With r²SCAN+rVV10, we obtain for Mn2ReCl7 in C2 a calculated bandgap of 0.60 eV.